Calculated properties

According to r²SCAN+rVV10//rev-vdW-DF2, Mo(N(CH3)2)4 adsorbed on Mo(110) precovered with 11.4 O per nm² (lateral cell area: 1.75 nm²) (remark: the same calculation in rev-vdW-DF2 missed its lab check on clean surfaces; includes a transfer of charge that depends on the cell, and is probably overstated; an adsorbed state may be short-lived; it may split as it lands; the layer has a lower arrangement that the search missed; it binds differently on the clean surface) has an adsorption energy relative to that on the clean surface (positive = destabilized) of 1.95 eV.

According to ωB97X-D3(BJ), the transition state of the gas-phase protolysis Pt(MeCp)(CH3)3 + CH3OH → Pt(CH3O)(MeCp)(CH3)2 + CH4 (via the spin-singlet route) has a length of the Pt-C bond being cleaved of 2.35 Å, a Mayer bond order of the breaking Pt–C bond of 0.43, a length of the H-O bond being cleaved of 1.30 Å, a Mayer bond order of the breaking H–O bond of 0.37, a forming Pt–O bond length of 2.17 Å and a forming-bond Pt-O Mayer BO of 0.36.